With r²SCAN+rVV10, we obtain for the band of the Ru-O stretch of O bonded to Mo and Ru (mixed with the Mo-Cl stretch of Cl bonded to Mo; one mode per cell) at the reacting site after the step MoO2Cl2 → MoOCl2* + O* on bare (0001)-oriented Ru (lateral cell size 1.0 nm²) (remark: not checked against measurements; the product may have lower forms) an infrared intensity (per cell, field normal to the surface) of 0.3 km/mol.
Calculations on the Fe(Ga)–Si(Ga) center in wurtzite GaN (P6₃mc) (charge 0, C1 symmetry, local vibrational mode: the 2nd highest of 8, mainly a stretch of N-Si) with RPBE at r²SCAN's lattice (remark: may lie within the host's longitudinal optical band) yield a harmonic wavenumber of 765 cm-1.
Calculations on the product complex of the gas-phase oxygen transfer Rh(EtCp) + N2O → RhO(EtCp) + N2 (triplet state) with ωB97M-V//ωB97X-D3(BJ) (remark: not checked against measurements) yield an enthalpy at 298 K relative to the separated reactants of -236.1 kJ/mol.
Calculations on (N_O + F) near the a-SiO₂/a-InGaZnO₄ interface (model 2) (depth in a-InGaZnO₄ = 1.5 Å, relative to interface 1) with DFT-HSE06 (remark: one site in one model; shallow levels aren't counted; the defect moves or rebonds away from this site; includes a wider rearrangement of the stack; a more oxidized form may be more stable; its depth differs with its charge) yield a stable charge with the Fermi level at the CBM of amorphous InGaZnO4 of -1 e.
With DFT-r2SCAN, we obtain for one H atom captured by the N monovacancy in Ta₄N₅ (I4/m) (lowest-energy N site, H coordinated to 5 Ta) a vibrational energy ħω of H in the fixed host (lowest of three modes) of 89 meV, a vibrational energy ħω of H in the fixed host (middle of three modes) of 116 meV and a vibrational energy ħω of H in the fixed host (highest of three modes) of 125 meV.
Calculations on the aqueous cleavage of the W-O bond of WO2(OH)-OWO2OH (a cluster model of WO3) by H2SO4 (3 further explicit waters, etchant at 1 mol/L, its parts already together, a path on which the metal first binds the new group) with ωB97M-V/SMD//B3LYP-D4 (remark: this method missed its lab check; the change with temperature is unreliable; the metal has fewer neighbors than in many solids, so may react far more easily than its film; the metal may hold too few waters; ωB97M-V's barriers on metals are below measured ones; forms with a further bridge, which can be much lower, were left out) yield a Gibbs energy barrier at 80 °C (largest rise from the reactants or any minimum reached first) of 36.7 kJ/mol, a log10 of the Eyring rate per bond in s⁻¹ (80 °C, 1 mol/L of preassociated etchant) of 7.4, a Gibbs energy barrier at 160 °C (largest rise from the reactants or any minimum reached first) of 37.3 kJ/mol and a log10 of the Eyring rate per bond in s⁻¹ (160 °C, 1 mol/L of preassociated etchant) of 8.5.
With r²SCAN on HSE06 geometries, we obtain for the Y(Zr)–V(O) center in monoclinic ZrO₂ (0 charge state, spin-1/2, at the O site with 3 Zr neighbors at an average distance of 2.09 Å, near-C1 symmetry) a net spin on all the O atoms of 0.30 electrons, a net spin on all the Y atoms of 0.14 electrons and a net spin on all the Zr atoms of 0.56 electrons.
With r²SCAN+rVV10, we obtain for a C atom (in C7H14HfN3; bonded to 3 H and N; one of 2 alike) of the adsorbed product of the step O-Hf(C5H5)(NMe2)2* + N2H4 → O-Hf(C5H5)(NMe2)(NHNH2)* + HNMe2 (earlier: HfCp(NMe2)3 binds at O-H and loses NMe2 as HNMe2) on hydroxylated α-cristobalite SiO₂(101) (single silanols, 4.9 OH/nm²) (surface concentration Γ = 0.61 nm⁻²) (remark: the product may have lower forms) a shortest bond length C-H of 1.09 Å, a longest bond length C-H of 1.10 Å, a bond length C-N of 1.46 Å and a height above the adsorbate-free surface's top heavy atom of 2.2 Å.